DFT results

In experiments on CdS (P63mc), the defect level below the conduction band is 0.03 eV (for I, donor, S site) and the defect level below the conduction band is 32.1 meV, or 0.0321 eV (for I, donor, S site). We ran r2SCAN+rVV10 with HSE06 band edges + a hydrogenic model with r2SCAN's band mass on an I-for-S substitution (IS) in wurtzite CdS (P6₃mc, #186) (remark: this method missed its lab check) and found that its (+/0) charge transition level above the VBM is 2.20 eV and its (+/0) charge transition level below the CBM is 0.03 eV.
When P diffusion along the coincidence interface of Mo(001) with TiN(001) (8:9 lattice match, 45° rotation, strains of -0.7% and -0.7% in TiN) is calculated with r²SCAN (remark: this method missed its lab check; an idealized interface), the energy of substitutional P relative to the lowest-energy P configuration there is 0.00 eV, the energy of the P_Mo–V_Mo pair relative to the most stable P state there is 0.64 eV and the energy penalty for P as an interstitial or interstitialcy relative to its most stable state there is 1.19 eV.
We ran r2SCAN+rVV10 on rescaled r2SCAN geometries on F bound to the V vacancy in VC (Fm3̄m, #225) (remark: not checked against measurements; run without spin, though r2SCAN would give the crystal moments; the lone vacancy reconstructs, with host C displaced off the lattice sites) and found that its log₁₀(N_vac/N_host) for a trapped F fraction of 0.5 at T = 100 °C is -48.4, its log₁₀(N_vac/N_host) for a trapped F fraction of 0.5 at T = 400 °C is -26.5 and its log₁₀(N_vac/N_host) for a trapped F fraction of 0.5 at T = 800 °C is -16.4.
We ran RPBE on r2SCAN geometries on the recoil ejection of HfF from the surface of initially bare amorphous HfO2, then modified (O replaced by 2 F: 2.5 per nm²) (kick along the outward normal to the group HfF as a whole with ligands that it shared with its neighbours, which has 3 Hf-O, 3 Hf-F and 1 F-Hf bonds to the surface and whose Hf lies 2.83 Å below the highest atom, 1.19 nm² cell at 0 K) (remark: not checked against measurements; a learned potential made the glass) and found that its unrelaxed removal energy of neutral HfF (all atoms fixed) is 18.45 eV.
We ran HSE06 on r2SCAN+rVV10 geometries on Pca2₁ Hf₀.₅Zr₀.₅O₂ with 6.25% Lu on cation sites, compensated by vacancies on 1.56% of O sites (film orientation (111), biaxial strain -2%, one Hf₁₅Zr₁₅Lu₂O₆₃ SQS, switching path: uniform, via tetragonal) and found that its theoretical bandgap (at the transition state) is 5.33 eV.
When an O atom (neighbours Zn at 2.05 Å (which has 4 O), In at 2.10 Å (5 O), In at 2.22 Å (7 O), In at 2.24 Å (5 O); 3.9 Å from the defect) at an O vacancy holding one H (charge +1; as H on metal; the missing O was bonded to 4 In and 1 Zn; nearest metals Zn at 2.1 Å, In at 2.3 Å, In at 2.3 Å, In at 2.5 Å and In at 2.7 Å) in a-InZnO (In:Zn = 2:1) is calculated with LAK ΔSCF on r2SCAN geometries (remark: not checked against measurements; a learned potential made the glass; without the cell's charged background, about 0.2 eV higher per unit of positive charge), the O 1s chemical shift in binding energy, referenced to the average of all O sites in the defect-free film is 0.48 eV.
When the N-vacancy pair (Nᵢ–V_Hf) in HfAl₃ (I4/mmm, #139) (tetragonal D0_22-ordered, space group I4/mmm (No. 139)) is calculated with RPBE + defect scattering theory (remark: not checked against measurements), the orientationally averaged specific residual resistivity (dilute limit) is 35.7 μΩ cm per at.%.
We ran PW6B95-D3(BJ)//ωB97X-D3(BJ) on an intermediate of the gas-phase ligand exchange Ga(CH3)3 + Al(N(CH3)2)3 → Ga(N(CH3)2)(CH3)2 + Al(N(CH3)2)2(CH3) (singlet, with both the old and the new bonds) (remark: not checked against measurements) and found that its relative enthalpy at 298 K (vs. separated reactants) is -105.8 kJ/mol.
We ran r²SCAN on an O atom (bonded to 1 In, 1 Ga and 1 Zn; 3.25 Å from the defect) at an O vacancy (charge 0; the missing O was bonded to 3 In and 1 Zn; nearest metals In at 1.9 Å, Zn at 1.9 Å, In at 2.1 Å, In at 3.2 Å and Zn at 3.5 Å) in a-InGaZnO (In:Ga:Zn = 3:2:1) (remark: not checked against measurements; a learned potential made the glass; it may ionize in a larger cell; with the core hole its sign may differ) and found that its initial-state O 1s core-level binding energy shift relative to the O average in the defect-free film is -0.47 eV and its initial-state O 1s core-level binding energy shift relative to the same atom in the defect-free structure is -0.04 eV.
When the recoil ejection of SiF from the surface of F-modified (100) Si (2×1 reconstruction, starting termination of one Cl per dimer atom, 0.8 F-for-Cl substitutions per nm²) (1.18 nm² cell, 0 K, one simulation of a 8.288 eV kick along the outward normal to the whole SiF unit, which is anchored by 3 Si-Si bonds and whose Si sits 1.95 Å below the top atom) is calculated with r2SCAN molecular dynamics, the potential energy change at 9.09 fs is 1.00 eV, the potential energy change at 19.07 fs is 2.98 eV, the potential energy change at 31.17 fs is 4.70 eV, the potential energy change at 46.39 fs is 5.28 eV, the potential energy change at 64.98 fs is 5.75 eV and the potential energy change at 82.83 fs is 6.13 eV.
When fluorine substituting for oxygen in amorphous indium gallium oxide with In:Ga = 2:1 (O site originally coordinated by four In atoms at 2.08, 2.14, 2.15 and 2.40 Å) is calculated with HSE06 (remark: a learned potential made the glass; not checked against measurements; one site in one model), the Fermi level, counted upwards from the conduction band minimum, at which the ion takes two electrons and parts into a neutral O vacancy and a distant ion (charge +1) is 1.01 eV.
We ran HSE06 on defect complex of an oxygen vacancy and an added nitrogen atom near the a-Al₂O₃/a-InGaZnO₄ heterointerface (in the amorphous Al₂O₃, 1.4 Å away from interface 2) (remark: one site in one model; one charge is only metastable; the passivant doesn't stay bonded at the defect; includes a wider rearrangement of the stack; an unsure charge correction; this method missed its lab check) and found that its thermodynamic transition level ε(+4/+3) relative to the valence band maximum of amorphous InGaZnO₄ is 2.99 eV.
When the F-Mn pair (FN–MnGa) in wurtzite GaN (q = -1, S = 5/2, approximately C1 symmetry) is calculated with PBEsol on HSE06 geometries, the combined contribution of all fluorine atoms to the net spin magnetisation is 0.07 electrons, the combined contribution of all gallium atoms to the net spin magnetisation is 0.20 electrons, the combined contribution of all manganese atoms to the net spin magnetisation is 4.33 electrons and the combined contribution of all nitrogen atoms to the net spin magnetisation is 0.40 electrons.
We ran r²SCAN on a Ga atom (bonded to 4 O; 2.60 Å from the defect) at interstitial H (charge -1; as H on metal; nearest metals Ga at 1.5 Å, Ga at 2.6 Å, Ga at 3.4 Å, Ga at 3.4 Å and Ga at 3.5 Å) in amorphous form of Ga₂O₃ (remark: not checked against measurements; a learned potential made the glass; usually not the lowest form at this charge; without the cell's charged background, about 0.2 eV higher per unit of positive charge; with the core hole its sign may differ) and found that its initial-state Ga 1s core-level binding energy shift relative to the Ga average in the defect-free film is 0.26 eV and its initial-state Ga 1s core-level binding energy shift relative to the same atom in the defect-free structure is -0.15 eV.
We ran ωB97M-V/C-PCM//B3LYP-D4 on the Si-N cleavage reaction in silicon nitride wet etching by aqueous H₂F₃⁻ (model cluster Si(NH₂)F₂-N(SiH₃)₂) (plus 3 explicit H2O, etchant conc. 1 M, proceeding associatively) (remark: this method missed its lab check) and found that its Gibbs energy ΔG of the 2-fold H-transfer transition state TS4 referenced to the separate reactants at 25 °C is -39.9 kJ/mol, its free energy of the adduct INT4 relative to the isolated reactants at 25 °C is -70.0 kJ/mol, its free-energy difference at 25 °C (fifth transition state, with Si–N cleavage, minus separated reactants) is -50.6 kJ/mol and its Gibbs free energy of the product complex relative to the separated reactants at 25 °C is -128.9 kJ/mol.
When CO₂* → CO* + O* over Rh(211) with a CO precoverage of 9.4 per nm² (supercell area of 1.07 nm²) is calculated with rev-vdW-DF2 (remark: this method missed its lab check on clean surfaces' barriers; it binds differently on the clean surface), the difference in gas-referenced transition-state energy between the covered and clean surfaces (covered − clean) is 1.21 eV.
When the gas-phase protolysis Rh(EtCp)(chd) + HCl → Rh(chd)Cl + EtCpH (EtCpH: 1-ethylcyclopentadiene, chd: 1,3-cyclohexadiene) is calculated with PBE0-D3(BJ)//ωB97X-D3(BJ) (remark: the same calculation in ωB97M-V missed its lab check on activation energies; the saddle lies below the separated products), the Δ‡H at 298 K (singlet PES, referenced to separated reactants) is 73.2 kJ/mol.
We ran rev-vdW-DF2//r2SCAN+rVV10 on the reaction O-Si(OEt)3* + H2 → O-SiH(OEt)2* + EtOH (co-reactant's ligand exchange; following O-H* + Si(OEt)4 → O-Si(OEt)3* + EtOH; the grafted Si is bonded to one O of the surface) on α-cristobalite SiO₂(101) with a single-silanol surface concentration of 4.9 × 10¹⁴ cm⁻² (cell area 1.63 nm²) (remark: not checked against measurements) and found that its reactant adsorption energy (negative if bound) is -0.06 eV, its energy of the separated products relative to the separated reactants is 1.25 eV, its reaction energy from isolated reactants to adsorbed products (before desorption) is 0.77 eV and its volatile by-product desorption energy is 0.48 eV.
We ran r2SCAN with a full core hole on an O atom (neighbours Ga at 1.86 Å (which has 4 O), Ga at 1.86 Å (4 O), In at 2.13 Å (5 O)) in a-InGaO (In:Ga = 1:5) (defect-free, melt-quenched sample 3, broadened by 1 eV, energy scale aligned to the experimental peak of ZnO) (remark: such values missed their lab check; a learned potential made the glass) and found that its rising-edge energy at 0.25 Mb in the O K-edge absorption spectrum is 532.55 eV, its O K-edge XAS centroid (528–548 eV) is 538.52 eV, its O K-edge XANES peak energy (peak 1 of 2) is 535.6 eV and its energy of the 2nd of 2 peaks in the O K-edge XANES is 540.0 eV.
We ran rev-vdW-DF2 on WCl₅ on Si-terminated tetragonal WSi₂(112) with 7.2 preadsorbed H atoms per nm² (supercell area of 1.24 nm²) (remark: the layer rearranges into a higher form than its reference, and a lower one may exist) and found that its Bader net charge Q_ads is -1.32 e, its change in work function due to adsorption is 0.85 eV and its highest harmonic wavenumber of the adsorbate is 336 cm-1.
When an O atom (bonded to 4 In at 2.13 to 2.19 Å) in amorphous form of In₂O₃ (pristine, quenched model 5) is calculated with r²SCAN (remark: such values missed their lab check; a learned potential made the glass), the nuclear quadrupole coupling constant C_Q of ¹⁷O is -0.82 MHz and the η (EFG) is 0.80.
When dissolved Pt in Pd2Si (P-62m) (rich limits set by the pure elements or spontaneous vacancies, ignoring other compounds) is calculated with optB86b-vdW on r2SCAN geometries (remark: the same calculation in r2SCAN missed its lab check), the equilibrium activation energy for diffusion by the Pd vacancy mechanism, relative to its most stable site (Pd-rich limit) is 2.63 eV and the equilibrium activation energy for diffusion by the Pd vacancy mechanism, relative to its most stable site (Si-rich limit) is 1.62 eV.
We ran HSE06 on r2SCAN+rVV10 geometries on Ca-Hf co-doped h-BN-like AlN (16.7% Ca, 16.7% Hf of cation sites), constrained to be planar (pinned to the wurtzite polymorph's (0001) surface mesh, biaxial in-plane strain of -2%, cation disorder from a single Al₃₂Ca₈Hf₈N₄₈ SQS) (remark: this method missed its lab check) and found that its theoretical bandgap (counting any defect levels) is 2.60 eV.
When a Hf atom (in C9H24HfN3; bonded to 3 N, and to 2 Cl and O of the surface) of the adsorbed product of the step O-H* + Hf(NEtMe)4 → O-Hf(NEtMe)3* + HNEtMe on chlorinated α-Al₂O₃(0001), with 5.1 terminal Cl and 5.1 bridging OH per nm² (θ = 0.73 nm⁻²) is calculated with PBEsol ΔSCF on r2SCAN+rVV10 geometries (remark: not checked against measurements; the product may have lower forms; less sure for a transition metal in a compound), the Hf 4f7/2 core-level shift with respect to Hf bound to 4 N in gas-phase TEMAH is 3.34 eV.
When a bilayer of α-In2Se3-type Al2Se3 (fourfold side down) in AbBcA CaAbC stacking (sites lettered from the bottom, anions in capitals) is calculated with LDA (remark: not checked against measurements; rough, as the gap is nearly or fully closed), the energy relative to the AbBcA BcCaB stacking is 4.16 meV per unit cell, the vdW gap d_vdW (atomic plane to atomic plane) is 3.195 Å, the change in electrostatic potential from the bottom vacuum to the top vacuum is -3246.9 mV, the interlayer shear phonon frequency with the layers treated as rigid is 12.7 cm-1 and the rigid-layer LBM frequency is 25.7 cm-1.
We ran r²SCAN on Mg on Al's site next to a vacancy of Al in wurtzite AlN (P63mc) (net spin 2 μB at charge -2 and 1 μB at charge -3) (remark: the pair isn't bound at some charges; such values missed their lab check) and found that its photoluminescence linewidth at 0 K for recombination of a conduction-band electron with the defect in charge state -2 is 0.50 eV and its PL FWHM (0 K, hole capture, initial charge -3) is 0.42 eV.
We ran r2SCAN+rVV10 on a shorted MIM structure with VN(001) plates and a (001)-oriented P4mm PbTiO₃ insulator (16 cation planes, TiO₂-terminated bottom and PbO-terminated top, rock-salt VN electrodes strained to the film, abrupt single-domain model) (remark: not checked against measurements; the electrode is strained by up to 5.3%; sensitive to spin; carriers spilled into the film in r2SCAN+rVV10, so barriers and fields reflect a pinned band edge, not the interface; electrons in the film probably pin an interface's barrier; sensitive to the k-mesh; such voltages were far off in lab checks, mostly with the wrong sign) and found that its (φ_n^top − φ_n^bottom)/e at zero displacement field is -0.05 V.
We ran TASK on B_C + H near the 4H-SiC/SiO₂ interface (polar faces) (6.4 Å into the 4H-SiC from its (0001) silicon-face interface with SiO₂ (interface 1)) (remark: one site in one model; one charge is only metastable; the same calculation in HSE06 missed its lab check) and found that its (0/-1) charge transition level above the VBM of 4H-SiC is 3.32 eV.
When Cl on O's site next to Mg on Zr's site in monoclinic ZrO2 (P21/c) (charge 0, spin 1/2, on the O site with 3 Zr at a mean 2.09 Å, about C1 symmetry, nucleus: Mg with 5 O at 1.95 to 2.45 Å and 1 Cl at 2.34 Å, part of the defect, 2.33 Å from the atom with the most spin) is calculated with DD-PBE0 on HSE06 geometries (remark: this charge is never the stable one), the magnesium-25 quadrupole coupling constant eQV_zz/h is -7.63 MHz and the spin density integrated over the atom's Voronoi cell is -0.001 electrons.
When rock salt AlN with Ca on 4.17% of the cation sites and Sn on 4.17% of the cation sites (stress-free, one quasi-random Al44Ca2Sn2N48 cell) is calculated with r²SCAN (remark: not checked against measurements), the lattice parameter a is 4.108 Å.
We ran PBEsol on an adsorbed Cu monomer on Al(111) stretched biaxially by 3% (remark: the same calculation in r2SCAN+rVV10 missed its lab check on metal adatoms) and found that its E_ads (vs. isolated atom, negative = bound) is -3.298 eV.
When C on O's site with added F near the interface of amorphous SiO2 on amorphous InGaZnO4 (model 2) (3.7 Å into the amorphous InGaZnO4 from interface 1) is calculated with HSE06 (remark: one site in one model), the total spin magnetic moment (q = +1) is 0.00 μ_B.